Simulation summary

With r²SCANh, we obtain for ZnBe3Se4 (space group P-43m, No. 215) a volume of 18.5 Å^3/atom.

With HSE06 hybrid DFT, we obtain for ordered Hg0.25Zn0.75Te (space group Pmn2_1, No. 31) a theoretical minimum vertical gap between the valence and conduction bands of 1.65 eV.